DFT results

Q: What does r2SCAN give for Cs2Sr2STe2 (space group C2/m)?
A: The mean distance from Cs to its 2 nearest neighbours is 3.607 Å.